Simulation summary

crystal & symmetry & system & method & remark & result \\
\hline
(2×1) Si$_{0.5}$Ge$_{0.5}$(100) with one hydrogen atom chemisorbed on each atom of the surface dimers & - & etch step (*Ge)2(*GeH)Si(OH) + H2O(g) → (*Ge)2Si(OH)2 + *GeH2 (H2O breaking the Si-Ge dimer bond), at the Si atom initially bonded to one O (1.66 Å) and three Ge (2.39, 2.39, 2.46 Å), 2.46 Å bond cleaved, 1.22 nm² surface cell & RPBE//r2SCAN+rVV10 & not checked against measurements; one random arrangement of the alloy & adsorption energy before reaction (negative if bound) -0.16 eV \\
HF-mediated splitting of the Zr–O bond in the Zr(OSiH$_3$)$_2$(OH)-OSiH$_3$ cluster model of zirconium silicate in aqueous media & - & 3 additional explicit water molecules, 1 M etchant, pathway in which the metal first binds the incoming group & ωB97M-V/C-PCM//B3LYP-D4 & this method missed its lab check; includes the metal's uptake of water; the metal may hold too few waters; forms with a further bridge, which can be much lower, were left out & Gibbs energy of the product complex relative to the separated reactants (25 °C) -58.7 kJ/mol \\
Mg_Ti defect 3.8 Å beneath the Si/Ti-terminated (0001) surface of Ti$_5$Si$_3$ & - & - & rev-vdW-DF2 & - & height of Mg above the clean surface's top atoms -3.78 Å; displacement of Mg from the lattice site 0.07 Å; distance from Mg to the nearest Ti 2.63 Å; distance from Mg to the nearest Si 2.64 Å; Bader charge of Mg 1.49 e; largest displacement of a host atom 0.07 Å \\
SiO$_2$(101) (α-cristobalite, 4.9 single silanols/nm²) & - & band of the skeletal bend at N bonded to two C and Si (mixed with the skeletal bend at Si bonded to two C, N and O; rock of CH3 bonded to C; one mode per cell) at the reacting site after the step O-H* + SiMe3(NEt2) → O-SiMe2(NEt2)* + CH4, cell area 1.6 nm² & r2SCAN+rVV10 & not checked against measurements; the product may have lower forms & infrared intensity (per cell, field normal to the surface) 36 km/mol \\
CuCl(110) facet & - & ligand transfer Cl* + Ga(CH3)3 → CH3* + GaCl(CH3)2, which hands CH3 to a top Cu atom (originally bonded to 3 Cl), 1.60 nm² surface cell & ωB97M-V//r2SCAN+rVV10 & r2SCAN+rVV10 missed its lab check on barriers; a higher saddle may lie on the way; a lower path may exist; other bonds change too; the whole slab distorted, so it may not be the real surface & activation barrier (from the adsorbed state) 1.30 eV; transition-state energy (relative to the separated reactants) 0.69 eV; reverse barrier (from the adsorbed products) 0.73 eV \\
an extra Fe atom in organosilicate glass (SiCOH) with CH2 as a quarter of its bridges & - & charge 0, mean over cells & PBEsol on r2SCAN geometries & not checked against measurements; the glass is a bond-switching model; a lower path may be missing & barrier to migrate 10 Å from its lowest site 2.01 eV \\
AsGa & F-43m, no. 216 & As-core undissociated 60° dislocation with Cu on the Ga site,, Burgers vector 1/2⟨110⟩, line along ⟨110⟩, glide plane (111), core structure: glide set, with a 5/7 ring and a single period, one defect per 16.0 Å of line & HSE06 on r2SCAN geometries & the same calculation in r2SCAN missed its lab check in Si & binding energy to the dislocation (positive if they attract, Fermi level 0.17 eV above the valence band) 1.76 eV; binding energy to the dislocation (positive if they attract, Fermi level 1.08 eV above the valence band) 0.42 eV \\
N_O near the Al$_2$O$_3$/Al$_{0.25}$Ga$_{0.75}$N(0001) interface & - & 1.0 Å into amorphous Al$_2$O$_3$ from interface 1, Ga face (0001) of Al$_{0.25}$Ga$_{0.75}$N against Al$_2$O$_3$, site bonded to 2 Al + 1 Ga & HSE06 & one site in one model; this method missed its lab check & vertical level above valence band of Al0.25Ga0.75N (charge 0 to -1) 3.57 eV; relaxation energy after the vertical transition (charge 0 to -1) 1.15 eV; vertical level above valence band of Al0.25Ga0.75N (charge -1 to 0) 1.25 eV; relaxation energy after the vertical transition (charge -1 to 0) 1.16 eV; mass-weighted displacement ΔQ between the charge states (0/-1) 2.5 amu^½ Å \\
monoclinic O$_2$Zr & - & Se$_{\mathrm{O}}$, O site in a shell of 3 Zr, mean radius 2.09 Å, charge states 0 and -1 with net moments of 0 μB and 1 μB respectively & HSE06 + one-dimensional multiphonon theory & from an extrapolated curve; near or past the s-wave limit, so it only shows fast capture; such values missed their lab check badly, and real capture can be far faster & direct multiphonon capture cross-section at 300 K (electron capture at charge 0) 7.6e-15 cm²; direct multiphonon capture cross-section at 150 K (electron capture at charge 0) 6.5e-15 cm²; direct multiphonon capture cross-section at 450 K (electron capture at charge 0) 8.9e-15 cm²; direct multiphonon capture coefficient at 300 K (electron capture at charge 0) 5.1e-08 cm³/s; activation energy of the capture cross-section near 300 K (electron capture at charge 0) 0.01 eV \\
W & Pm-3n & A15 structure, in tension along [100], other stresses relaxed & r2SCAN & past the first instability in r2SCAN & stiffness of the softest long-wavelength acoustic wave (at 15% tensile strain) 28.4 GPa; stiffness of the softest long-wavelength acoustic wave (at 22.5% tensile strain) 1.5 GPa \\
a-In–Ga–Zn–O with cation ratio In:Ga:Zn = 1:4:1 & - & O atom (bonded to 3 Ga; 2.66 Å from the defect) at an O vacancy holding two H (charge 0; as two H on metals; the missing O was bonded to 3 Ga; nearest metals Ga at 2.1 Å, Ga at 2.3 Å, Ga at 2.9 Å, Zn at 3.0 Å and Ga at 3.2 Å) & r2SCAN & such values missed their lab check; a learned potential made the glass; includes a lasting rearrangement of the glass & quadrupole coupling C_Q of ¹⁷O 5.72 MHz; field-gradient asymmetry η 0.42 \\
missing oxygen atom near the interface of o-HfO$_2$(100) on a-Al$_2$O$_3$ & - & 2.1 Å into orthorhombic HfO$_2$ from interface 2, site bonded to 3 Hf & HSE06 & one site in one model & net spin moment (charge state -1) 1 μB; shortest distance across the vacancy, Hf-Hf (charge state -1) 3.26 Å; largest Hirshfeld spin of one atom, on Hf (charge state -1) 0.20 μB \\
cyclo[C(CH$_2$CH$_3$)CH$_2$CH$_2$CH$_2$CH]* → cyclo[C(CH$_2$CH$_3$)CH$_2$CH$_2$CHCH]* + H* on Ir(100) & - & - & rev-vdW-DF2 & not checked against measurements & reaction energy (each species adsorbed separately) -0.51 eV \\
SiO2 on Si0.75Ge0.25(110) strained to Si & - & Si dangling bond (backed by three Si, a centre of the Pb family) near the interface, 0.7 Å into the Si0.75Ge0.25 from interface 2, total charge 0, reaction: Si-H + H2O → Si-OH + H2 & HISS & one path at one site in one model; the bonds that change differ from those named; the reactants have a lower arrangement; the products have a lower arrangement; not checked against measurements & reaction energy (final less initial state) 0.27 eV \\
trigonal LiNbO$_3$ & - & Ni$_{\mathrm{Nb}}$ & DD-RSH-CAM & less sure for a partly filled d or f shell; a charge may not be stable; this method missed its lab check & transition level above valence band (+2/0) 2.26 eV; transition level below conduction band (+2/0) 3.93 eV; transition level above valence band (0/-3) 2.56 eV; transition level below conduction band (0/-3) 3.64 eV \\
diamond cubic Si & - & Au$_{\mathrm{Si}}$-Sb$_{\mathrm{Si}}$, most stable geometry for each charge state & HSE06 & the spin is unsure & lowest principal value of the elastic dipole (positive if it expands the crystal) (charge 0) -1.2 eV; middle principal value of the elastic dipole (positive if it expands the crystal) (charge 0) 13.0 eV; highest principal value of the elastic dipole (positive if it expands the crystal) (charge 0) 14.1 eV \\
amorphous In-Zn oxide (In:Zn = 5:1) & - & O atom (bonded to 4 In; 3.59 Å from the defect) at an O vacancy (charge +2; the missing O was bonded to 3 In; nearest metals In at 2.1 Å, In at 2.1 Å, In at 2.7 Å, Zn at 3.0 Å and In at 3.8 Å) & r2SCAN & such values missed their lab check; a learned potential made the glass & quadrupole coupling C_Q of ¹⁷O -1.88 MHz; field-gradient asymmetry η 0.78 \\
bare rutile SnO2(110) & - & etch step PF3(g) → F (on 1 Sn) + PF2 (on 1 O and 1 Sn) (PF3 breaking its P-F bond), 1.29 nm² cell & r2SCAN+rVV10 & sensitive to the slab's thickness & highest occupied level of the slab (before the step, relative to vacuum) -7.83 eV; lowest unoccupied level of the slab (before the step, relative to vacuum) -6.43 eV; change in the cell's outward dipole (at the transition state, from the surface before the step) -0.04 e Å \\
outward diffusion of O at the Si-terminated ZrSi2(021) surface & - & axes c < a < b, 1.6 O atoms/nm², from its most stable site 2.58 to 5.16 Å deep to that up to 2.58 Å deep & BEEF-vdW on rescaled rev-vdW-DF2 geometries & not checked against measurements; not the effective barrier, as the route passes a lower minimum that would trap the atom & energy of the saddle point relative to the starting site (without zero-point energy) 0.66 eV \\
monoclinic (P21/c) HfO2 with Y on 6.25% of the cation sites and W on 3.12% of the cation sites & - & stress-free, one quasi-random Hf29Y2WO64 cell & LDA & not checked against measurements & shortest edge of the pseudocubic cell 5.061 Å; middle edge of the pseudocubic cell 5.154 Å; longest edge of the pseudocubic cell 5.222 Å \\
CH3C(CH2)CH3 adsorbed on Si-terminated Mo3Si(110) precovered with 14.8 Si per nm² & - & 1.35 nm² cell & RPBE//rev-vdW-DF2 & the same calculation in rev-vdW-DF2 missed its lab check on clean surfaces; the surface itself rearranges; the layer rearranges into a higher form than its reference, and a lower one may exist; an adsorbed state may be short-lived; the layer has a lower arrangement that the search missed & adsorption energy (negative if bound) -0.50 eV \\
hydroxylated monoclinic HfO2(-111), with 2.3 terminal OH and 2.3 bridging OH per nm² & - & surface O atom (bonded to 2 Hf, and to Ta of the adsorbate; 0.6 Å below the adsorbate-free surface's top heavy atom) beside the adsorbed product of the step O-H* + Ta(NMe2)5 → O-Ta(NMe2)4* + HNMe2, coverage 0.76 per nm² & r2SCAN on r2SCAN+rVV10 geometries & the product may have lower forms & Bader charge of O (ground state) -1.26 e; Bader charge of O (with the core hole, counting its charge) -0.78 e \\
amorphous In-Ga-O with In:Ga = 1:5 & - & O atom (bonded to 3 Ga at 1.86 to 1.95 Å) (the lower in coupling of 2 such), quenched structure 7, no defects & HSE06 on r2SCAN geometries & such values missed their lab check; a learned potential made the glass & quadrupole coupling C_Q of ¹⁷O 5.03 MHz \\
rhombohedral AlLaO$_3$ & R-3c, no. 167 & Mn$_{\mathrm{Al}}$, total spin moment of 4 μB in the 0 charge state and 5 μB in the -1 charge state & r2SCAN + one-dimensional multiphonon theory with HSE06 coupling & from an extrapolated curve; other routes probably dominate; such values missed their lab check badly, and real capture can be far faster & direct multiphonon capture cross-section at 300 K (hole capture at charge -1) 2.6e-23 cm² \\
O vacancy with added H near the amorphous Al$_2$O$_3$/amorphous SiO$_2$ interface & - & within non-crystalline Al$_2$O$_3$, 2.6 Å from interface no. 1 & HISS & one site in one model; a metastable level in HSE06; the passivant doesn't stay bonded at the defect; includes a wider rearrangement of the stack; its depth differs with its charge; the same calculation in HSE06 missed its lab check & transition level above valence band of amorphous Al2O3 (+3/+2) 5.31 eV \\
tetragonal (P42/nmc) HfO2 with La on 12.5% of the cation sites, Si on 6.25% of the cation sites and compensating vacancies on 3.12% of the O sites & - & stress-free, one quasi-random Hf26La4Si2O62 cell & r2SCAN+rVV10 & not checked against measurements; the tetragonal cell is distorted, and is tetragonal only on average & mean optical permittivity 4.55 \\
a-In–Ga–Zn–O with cation ratio In:Ga:Zn = 2:1:3 & - & O atom (bonded to 4 Zn; 3.03 Å from the defect) at interstitial H (charge -1; as a hydroxyl; nearest metals Zn at 2.4 Å, Zn at 2.5 Å, Ga at 2.5 Å, In at 2.8 Å and Ga at 3.0 Å) & HSE06 on r2SCAN geometries & such values missed their lab check; a learned potential made the glass; metals trap two of the electrons, and in HSE06 such forms are almost never as stable as charge +1; includes a lasting rearrangement of the glass & quadrupole coupling C_Q of ¹⁷O 1.74 MHz \\
diamond-cubic Ge & - & S$_{\mathrm{Ge}}$-Sb$_{\mathrm{Ge}}$, at the measured lattice, charge +1, atom: S with 3 Ge at 2.39 Å, part of the defect & HSE06 ΔSCF on r2SCAN geometries & such values missed their lab check, which had only other elements; one k-point can split like atoms by about 0.3 eV & core-level S 2p binding-energy shift (relative to S on Ge's site at charge 0) 0.15 eV \\
Ta hopping along the Rh/TiN coincidence interface (Rh(111) ∥ TiN(111), N-terminated) & - & surface cell ratio 16:13, misorientation 13.9°, ε1 = -0.4% and ε2 = -0.4% in TiN & RPBE & the same calculation in r2SCAN missed its lab check; an idealized interface & migration barrier of the pair of substitutional Ta and a vacancy on Rh sites (along [-101]) 2.21 eV; migration barrier of the pair of substitutional Ta and a vacancy on Rh sites (along [1-21]) 2.21 eV \\
2H-MoTe2 (P63/mmc) with Nb on 4.17% of the Mo sites (5.4×10²⁰ cm⁻³) & - & bulk layered crystal, periodic array of neutral dopants, at the undoped r2SCAN+rVV10 lattice, no spin-orbit coupling & TASK on r2SCAN+rVV10 geometries & not checked against measurements & energy of the conduction valley at K relative to the band edge (undoped host) 0.027 eV; change on doping in the energy of the conduction valley at K relative to the band edge 0.018 eV; depth of the valence valley at K below the valence band edge (undoped host) 0.038 eV; change on doping in the depth of the valence valley at K below the valence band edge -0.023 eV \\
amorphous In-Ga-O with In:Ga = 2:1 & - & In atom (bonded to 5 O; to 6 O without the defect; 2.23 Å from the defect) at an O vacancy (charge 0; the missing O was bonded to 4 In; nearest metals In at 1.6 Å, In at 2.2 Å, In at 2.2 Å, In at 2.6 Å and In at 3.6 Å) & r2SCAN & such values missed their lab check, which had only other elements; a learned potential made the glass & quadrupole coupling C_Q of ¹¹⁵In 250 MHz; field-gradient asymmetry η 0.68 \\
Re/Au(111) (single adatom) & - & - & transition-state theory on PBEsol with r2SCAN+rVV10's prefactor & the same calculation in r2SCAN+rVV10 missed its lab check on barriers & rate per path of hopping in the easiest direction (25 °C) 2.9e+10 s⁻¹; rate per path of hopping in the easiest direction (100 °C) 6.7e+10 s⁻¹ \\